Simulation summary

* (001)-oriented m-ZrO$_2$ (P21/c) between two rhodium (110) electrodes shorted to each other, 8 cation planes thick, clamped to the polar phase's lattice, twofold axis a along the polar phase's long axis, fcc Rh strained to fit the film, abrupt single-domain model: HSE06 band edges on the r2SCAN+rVV10 line-up (remark: this method missed its lab check) electron injection barrier (average of top and bottom contacts) 1.77 eV, hole Schottky barrier φ$_p$ (top and bottom interface average) 3.51 eV
* non-crystalline In-Ga oxide of metal composition In:Ga = 2:1, H atom (of a hydroxyl; nearest O at 0.978 and 2.09 Å; its O has In at 2.11 Å (which has 5 O), Ga at 2.18 Å (5 O), In at 2.29 Å (5 O)) at interstitial H (charge -1; as a hydroxyl; nearest metals Ga at 2.5 Å, In at 2.6 Å, In at 2.7 Å, Ga at 2.8 Å and In at 3.5 Å): LAK on r2SCAN geometries (remark: such values missed their lab check, which had only other elements; a learned potential made the glass; it may ionize in a larger cell; metals trap two of the electrons, and in HSE06 such forms are almost never as stable as charge +1) nuclear quadrupole coupling constant C_Q of ²H 0.256 MHz, quadrupole asymmetry parameter η 0.05
* Ti(cyclo[CCHCHCHCH])Cl$_3$* → TiCl$_3$* + cyclo[CCHCHCHCH]* on the Si/Ti-terminated Ti$_5$Si$_3$(0001) surface: r2SCAN+rVV10//rev-vdW-DF2 (remark: this method puts whole depositions too far uphill; a bond is so stretched that an adsorbate may be little more than its pieces; run without spin, with rev-vdW-DF2's change with spin added; the program warned about an electronic state) energy of reaction with all species adsorbed separately -0.54 eV
* Cu(111) with no preadsorbed species, band of the symmetric Mo-Cl stretch of Cl bonded to Cu and Mo (one mode per cell) at the reacting site after the step MoOCl4 → MoOCl3* + Cl*, 0.9 nm² cell: PBEsol (remark: not checked against measurements; the product may have lower forms) integrated IR absorption intensity per cell, polarised along the surface normal 2.1 km/mol
* Al$_7$ScN$_8$ (Cm), lithium in an interstitial position, an ordered alloy, in the growth that favours it most, with chemical potentials relative to the elements of 0 eV for Li: r2SCAN with HSE06 band edges (remark: a lower state may be missing; not checked against measurements) E$_{form}$ at the VBM (q = +1) -2.08 eV, E$_{form}$ at the VBM (q = -1) 8.65 eV, defect formation enthalpy with the Fermi energy at midgap 0.59 eV
* non-crystalline In-Ga oxide of metal composition In:Ga = 1:2, O atom (bonded to 3 Ga; 3.87 Å from the defect) at interstitial H (charge +1; as a hydroxyl; nearest metals Ga at 2.4 Å, Ga at 2.5 Å, In at 2.5 Å, Ga at 2.6 Å and In at 2.8 Å): r2SCAN (remark: not checked against measurements; a learned potential made the glass; without the cell's charged background, about 0.2 eV higher per unit of positive charge; with the core hole its sign may differ) O 1s BE shift (initial state only) vs. mean O BE of the defect-free film 0.42 eV, O 1s BE shift (initial state only, same atom, defective minus pristine) 0.25 eV
* RuO$_2$/o-Hf$_{0.5}$Zr$_{0.5}$O$_2$/RuO$_2$ stack in short circuit ((001)-oriented Pca2_1 film, O-terminated (100) electrodes), 8 cation planes thick, ordered alloy, rutile RuO2 strained to fit the film, abrupt single-domain model, polarization counted from cubic fluorite, with 1 O added for each outermost cation at its top interface, polarized away from the top interface, planes counted from the interface that the polarization points away from: r2SCAN+rVV10 (remark: not checked against measurements) out-of-plane polar shift between the cation and anion sublattices at cation layer 7 0.18 Å
* Al$_3$Zr (zirconium trialuminide) (I4/mmm), freestanding [100]-oriented nanowire, 0.47 nm in diameter,, D023 structure, 4 atoms per repeat, as Al3Zr: RPBE on rescaled r2SCAN geometries (remark: functionals differ widely on its moments) N(E$_F$) 0.925 states/(eV atom)
* interstitial O near the interface of amorphous HfO2 on amorphous InGa3Zn2O8, 6.3 Å into the amorphous InGa3Zn2O8 from interface 1, bonded to 1 Ga + 1 O at charge +1, bonded to 1 Ga + 1 In + 2 Zn at charge -2: HSE06 (remark: one site in one model; the glass itself may hold the carrier; not converged with the cell's size; this method missed its lab check) (0/-2) charge transition level above the a-InGa$_3$Zn$_2$O$_8$ VBM 2.16 eV, thermodynamic transition level (0/-2), energy below the conduction band minimum of amorphous InGa$_3$Zn$_2$O$_8$ 0.71 eV, (0/-2) charge transition level above the a-HfO$_2$ VBM 1.78 eV, thermodynamic transition level (0/-2), energy below the conduction band minimum of amorphous HfO$_2$ 3.77 eV
* bare (110)-oriented molybdenum surface, C atom (bonded to 2 H, N and C; C-N 1.47 Å, C-C 1.52 Å; one of 5 alike) of intact adsorbed Hf(NEt2)4, coverage 0.65 per nm²: PBEsol ΔSCF on r2SCAN+rVV10 geometries (remark: its lab check passed, but had no case like this) BE(C 1s) relative to the Fermi edge with single-line experimental calibration 285.63 eV
* tetragonal BaTiO3 (P4mm), Pb on Ba's site: r2SCAN (remark: the perfect host is probably unstable at 0 K) nearest-neighbour Pb–O distance, charge state 0 2.50 Å, Pb dopant offset from the lattice site at q = 0 0.28 Å
* monoclinic hafnium oxide (P2$_1$/c), complex of lithium in an interstitial position and hafnium-site indium, charge -1, spin 1/2, about C1 symmetry, nucleus: In with 7 O at 2.14 to 2.42 Å and 1 Li at 2.42 Å, part of the defect, 4.95 Å from the atom with the most spin: r2SCAN on HSE06 geometries (remark: this charge is never the stable one) quadrupolar coupling constant C$_Q$ of ¹¹⁵In 85.1 MHz, Voronoi spin population of the atom 0.001 electrons
* otherwise clean Ge(001)-(2×1) surface, reaction Br* + H* → HBr(g) (recombinative desorption) at neighbouring atoms of two dimers in one row (Ge-Br and Sn-H), 2.56 nm² cell: rev-vdW-DF2//r2SCAN+rVV10 (remark: not checked against measurements) ΔE$_{rxn}$ (separated products) 1.25 eV
* anatase titanium dioxide, complex of oxygen-site fluorine and titanium-site aluminum, charge +1, spin 1/2, about C1 symmetry, nucleus: Al with 5 O at 1.84 to 1.94 Å and 1 F at 1.90 Å, part of the defect, 1.94 Å from the atom with the most spin: r2SCAN on HSE06 geometries (remark: a lower, rearranged state exists; the sign means little, as η is near 1) ²⁷Al nuclear quadrupole coupling constant (NQCC) -3.12 MHz
* gaseous BH3(thf), name: trihydrido(tetrahydrofuran)boron: binary-encounter-Bethe (BEB) theory on G0W0 levels//ωB97X-D3(BJ) (remark: not checked against measurements) electron-impact total ionization cross section (TICS) at 12 eV 0.349 Å², electron-impact total ionization cross section (TICS) at 15 eV 1.77 Å², electron-impact total ionization cross section (TICS) at 20 eV 5.06 Å², electron-impact total ionization cross section (TICS) at 30 eV 10.2 Å², electron-impact total ionization cross section (TICS) at 50 eV 14.4 Å², electron-impact total ionization cross section (TICS) at 70 eV 15.4 Å²
* the gas-phase dissociative electron attachment e⁻ + PGMEA → CH3CHOC(O)CH3⁻ + CH2OMe, parent molecule: 1-methoxy-2-propyl acetate: CCSD(T)//ωB97X-D3(BJ) (remark: not checked against measurements) thermodynamic threshold energy at 0 K 3.21 eV
* reaction Si3H8* → SiH3SiH2SiH2* + H* on Si-terminated PtSi(011) (axes b < a < c) precovered with 3.8 CH3 per nm², 1.58 nm² cell: harmonic transition-state theory on RPBE//rev-vdW-DF2 (remark: any barrier to entering the layer is left out) log₁₀ of the reaction probability per gas-surface collision at 300 °C, without blocking by the layer -14.2
* ZnMgO$_2$ (Pmc2$_1$), magnesium-site palladium, an ordered alloy: DD-RSH-CAM emission FWHM at 300 K for electron capture in charge state +1 0.67 eV
* gallium at the Σ3 (112)[1$\bar{1}$0] symmetric tilt grain boundary in fcc aluminum, most stable site, one solute atom per 0.78 nm²: r2SCAN closest Ga-Al separation at the solute atom 2.70 Å, net atomic charge of the Ga solute (Bader) -0.93 e, Voronoi atomic volume of segregated Ga 17.4 Å^3
* the aqueous cleavage of the Ge-Ge bond of Ge(OH)2F-GeH3 (a cluster model of germanium) by F⁻, 3 further explicit waters, etchant at 1 mol/L, associative path: PBE0-D3(BJ)/SMD//B3LYP-D4 (remark: this method missed its lab check; B3LYP-D4 and ωB97M-V disagree, so the saddle may be misplaced; a lower path may exist; ωB97M-V's barriers for Ge and SiGe are far above those from measured etch rates) ΔG‡ at 25 °C (maximum rise in G from the reactants or any prior minimum) 145.6 kJ/mol, log10 k (Eyring, per bond, k in s⁻¹, 25 °C, 1 M etchant) -12.7
* the gas-phase dissociative ionization e⁻ + Co(CF3)(CO)4 → Co(CF3)(CO)3⁺ + CO + 2 e⁻: r2SCAN-D4//ωB97X-D3(BJ) (remark: not checked against measurements; the double hybrid and the other functionals disagree) thermodynamic threshold energy at 0 K 9.97 eV
* Si-N bond breaking by H$_2$PO$_4$⁻(aq) in SiCN modeled as a Si(CH$_3$)$_2$(NH$_2$)-NHSiH$_3$ cluster, 3 further explicit waters, etchant at 1 mol/L, associative path: r2SCAN-D4/SMD//B3LYP-D4 (remark: this method missed its lab check) product-complex free energy at 25 °C, referenced to the free reactants -22.9 kJ/mol
* an extra O atom in amorphous Cu50Zr50, mean over cells: r2SCAN (remark: not checked against measurements; a learned potential made the glass) zero-point correction to the activation energy of permeation (from triplet O2 gas) 0.01 eV
* zinc-blende ZnS (F$\bar{4}$3m), zinc-site lead, net spin 1 μB at charge +1 and 0 μB at charge 0: r2SCAN (remark: such barriers missed their lab check, and real ones can be far lower) height of the crossing point above the initial-state minimum in the configuration coordinate diagram, electron capture at q = +1 1.38 eV, activation barrier for capture of an electron at charge +1, Marcus model 1.81 eV, ΔE$_b$ for hole capture, q = 0 (classical, from potential energy curves along the configuration coordinate) 0.10 eV, Marcus barrier for hole capture in charge state 0 0.07 eV
* (10$\bar{1}$4) surface of MgCl$_2$, reaction Mg* + Cl* + CH3COOH(g) → Mg(CH3COO)* + HCl(g) at a top Mg atom (originally bonded to 5 Cl), 1.56 nm² cell: rev-vdW-DF2//r2SCAN+rVV10 (remark: not checked against measurements) ΔE of ligand uptake -0.19 eV
* splitting of surface-bound CH$_3$Cl into surface-bound CH$_3$ and one chlorine adatom on the molybdenum/silicon-terminated (110) face of tetragonal MoSi$_2$: RPBE//rev-vdW-DF2 activation energy from the adsorbed reactant 0.69 eV, E$_{TS}$ − E(gas-phase reactant) 0.58 eV
* Al(CH3)Cl2(a) → AlCl2(a) + CH3(a) on the cobalt (0001) surface: harmonic transition-state theory on RPBE//rev-vdW-DF2 (remark: the barrier may be far too high, as the path may not begin at the reactant's lowest pose; no saddle, as the path falls straight to the products) log10 of the site-normalized backward rate constant in s⁻¹ at unit coverages, 300 °C 9.5, log10 of the reactive sticking probability at 300 °C -3.7
* α-alumina (R$\bar{3}$c), complex of an oxygen-site vacancy and oxygen-site carbon, net spin 1 μB at charge +3 and 0 μB at charge +2: r2SCAN (remark: it has rearranged away from the named sites; one charge is never the lowest (negative U); such energies were too low in their lab check) vertical emission energy for radiative electron capture at charge state +3 4.15 eV, vertical valence-band-to-defect transition energy, initial charge +3 3.00 eV
* Ge (germanium), complex of indium on a lattice site and indium on a lattice site, net spin 0 μB at charge 0 and 1 μB at charge -1: HISS (remark: the pair isn't bound at some charges; such values missed their lab check) E$_{rel}$ (q = 0, from the q = -1 geometry) 0.16 eV, Huang–Rhys S of the final charge state 0 after a vertical transition at the geometry of charge state -1 11, effective phonon energy ħΩ in charge state 0, along the 0/-1 configuration coordinate 14 meV, E$_{rel}$ (q = -1, from the q = 0 geometry) 0.21 eV, Huang–Rhys S of the final charge state -1 after a vertical transition at the geometry of charge state 0 12, effective phonon energy ħΩ in charge state -1, along the 0/-1 configuration coordinate 18 meV
* monoclinic gallium oxide, complex of a gallium-site vacancy and oxygen-site sulfur, charge 0, spin 1/2, on the Ga site with 4 O at a mean 1.84 Å and the O site with 3 Ga at a mean 1.87 Å, about C1 symmetry, nucleus: O with 3 Ga at 1.92 to 1.98 Å, 2.4 Å from the atom with the most spin: r2SCAN on HSE06 geometries (remark: a lower, rearranged state exists) Voronoi spin population of the atom 0.220 electrons
* the reaction Ru(EtCp)2* → Ru(EtCp)* + (EtCp)* on Ru(10-15): r2SCAN+rVV10//rev-vdW-DF2 (remark: the same calculation in rev-vdW-DF2 missed its lab check; an adsorbate's ring lies on the surface, and has nearly left its metal) activation energy from the adsorbed reactant 0.08 eV
* freestanding ZrO$_2$ membrane with ($\bar{1}$11) faces and 6 cation layers, derived from the monoclinic P21/c polymorph, with 2 H2O taken up on each face, doped with 2 La for Zr and 1 O vacancy per 44 Å² cell, dopants in the outermost cation layer: PBEsol on r2SCAN+rVV10 geometries (remark: not checked against measurements; includes a lasting rearrangement of the host) dopant solution energy (source: hexagonal La$_2$O$_3$, sink: monoclinic ZrO$_2$) -0.255 eV per La